{"formula": "amorphous gallium zinc oxide with an atomic Ga:Zn ratio of 1:1", "case": "O atom (bonded to 2 Ga and 2 Zn at 1.92 to 2.09 Å), quenched structure 8, no defects", "xc": "HSE06 on r2SCAN geometries", "remark": "such values missed their lab check; a learned potential made the glass", "¹⁷O quadrupole coupling constant (C_Q) [MHz]": 3.30}
{"formula": "amorphous In-Ga-Zn oxide (In:Ga:Zn = 3:1:1)", "case": "O atom (bonded to 3 In and 1 Zn at 2.04 to 2.16 Å), defect-free, quenched sample 7", "xc": "HSE06 on r2SCAN geometries", "remark": "such values missed their lab check; a learned potential made the glass", "¹⁷O quadrupole coupling constant (C_Q) [MHz]": 2.92}
{"formula": "a-InGaZnO (In:Ga:Zn = 2:3:1)", "case": "O atom (bonded to 2 In and 1 Ga; 3.09 Å from the defect) at interstitial H (charge +1; as a hydroxyl; nearest metals Ga at 2.5 Å, In at 2.6 Å, Ga at 2.7 Å, In at 2.9 Å and Ga at 2.9 Å)", "xc": "r²SCAN", "remark": "such values missed their lab check; a learned potential made the glass", "¹⁷O quadrupole coupling constant (C_Q) [MHz]": 4.40, "EFG asymmetry parameter η": 0.65}
{"formula": "amorphous In-Ga-Zn oxide (In:Ga:Zn = 1:4:1)", "case": "O atom (bonded to 1 In and 2 Ga at 1.81 to 2.13 Å), defect-free, quenched sample 4", "xc": "r²SCAN", "remark": "such values missed their lab check; a learned potential made the glass", "¹⁷O quadrupole coupling constant (C_Q) [MHz]": 6.52, "EFG asymmetry parameter η": 0.46}
{"formula": "amorphous gallium zinc oxide with an atomic Ga:Zn ratio of 2:1", "case": "O atom (bonded to 2 Ga and 1 Zn at 1.81 to 2.01 Å), quenched structure 4, no defects", "xc": "HSE06 on r2SCAN geometries", "remark": "such values missed their lab check; a learned potential made the glass", "¹⁷O quadrupole coupling constant (C_Q) [MHz]": 5.42}
{"formula": "amorphous gallium zinc oxide with an atomic Ga:Zn ratio of 1:5", "case": "O atom (bonded to 1 Ga and 3 Zn; 2.55 Å from the defect) (the higher in coupling of 2 such) at an O vacancy with one H 2.4 Å away (charge -1; as H on metal; the missing O was bonded to 4 Zn; the metals nearest to the vacant site are Zn at 1.6 Å, Zn at 1.6 Å, Zn at 1.8 Å, Zn at 2.3 Å and Zn at 3.2 Å)", "xc": "HSE06 on r2SCAN geometries", "remark": "such values missed their lab check; a learned potential made the glass; the structure isn't a minimum in HSE06; it may ionize in a larger cell; metals trap two of the electrons, and in HSE06 such forms are almost never as stable as charge +1", "¹⁷O quadrupole coupling constant (C_Q) [MHz]": 3.47}
{"formula": "amorphous indium gallium oxide with an atomic In:Ga ratio of 2:1", "case": "O atom (bonded to 2 In and 1 Ga; 3.64 Å from the defect) at interstitial H (charge +1; as a hydroxyl; nearest metals Ga at 2.3 Å, In at 2.4 Å, Ga at 2.6 Å, In at 3.0 Å and In at 3.4 Å)", "xc": "LAK on r2SCAN geometries", "remark": "such values missed their lab check; a learned potential made the glass", "¹⁷O quadrupole coupling constant (C_Q) [MHz]": 4.99}
{"formula": "amorphous phase of InGaZnO₄ (3 K/ps quench)", "case": "O atom (bonded to 1 In, 1 Ga and 1 Zn; 3.12 Å from the defect) at an O vacancy (charge +2; the missing O was bonded to 2 Ga and 2 Zn; nearest metals Ga at 2.1 Å, Zn at 2.2 Å, Zn at 2.3 Å, Ga at 2.4 Å and In at 3.4 Å)", "xc": "LAK on r2SCAN geometries", "remark": "such values missed their lab check; a learned potential made the glass", "¹⁷O quadrupole coupling constant (C_Q) [MHz]": 4.61}
{"formula": "amorphous indium gallium oxide with an atomic In:Ga ratio of 1:2", "case": "O atom (bonded to 1 In and 2 Ga; 3.06 Å from the defect) at an O vacancy holding one H (charge +1; as H on metal; the missing O was bonded to 2 In and 1 Ga; nearest metals Ga at 1.9 Å, In at 2.7 Å, Ga at 3.0 Å, Ga at 3.2 Å and In at 3.2 Å)", "xc": "LAK on r2SCAN geometries", "remark": "such values missed their lab check; a learned potential made the glass", "¹⁷O quadrupole coupling constant (C_Q) [MHz]": 4.33}
{"formula": "amorphous In-Ga-Zn oxide (In:Ga:Zn = 3:2:1)", "case": "O atom (bonded to 3 In and 1 Zn at 2.11 to 2.37 Å), defect-free, quenched sample 4", "xc": "r²SCAN", "remark": "such values missed their lab check; a learned potential made the glass", "¹⁷O quadrupole coupling constant (C_Q) [MHz]": 5.32, "EFG asymmetry parameter η": 0.16}
{"formula": "amorphous indium zinc oxide with an atomic In:Zn ratio of 1:2", "case": "O atom (bonded to 3 In and 1 Zn at 1.89 to 2.36 Å), quenched structure 5, no defects", "xc": "r²SCAN", "remark": "such values missed their lab check; a learned potential made the glass", "¹⁷O quadrupole coupling constant (C_Q) [MHz]": 1.29, "EFG asymmetry parameter η": 0.63}
{"formula": "amorphous In-Ga oxide (In:Ga = 1:1)", "case": "O atom (bonded to 3 In and 1 Ga; 3.93 Å from the defect) at an O vacancy holding one H (charge -1; as H on metal; the missing O was bonded to 2 In and 1 Ga; nearest metals Ga at 1.5 Å, In at 1.8 Å, In at 2.3 Å, Ga at 3.0 Å and Ga at 3.3 Å)", "xc": "HSE06 on r2SCAN geometries", "remark": "such values missed their lab check; a learned potential made the glass; it may ionize in a larger cell; metals trap two of the electrons, and in HSE06 such forms are almost never as stable as charge +1", "¹⁷O quadrupole coupling constant (C_Q) [MHz]": 3.22}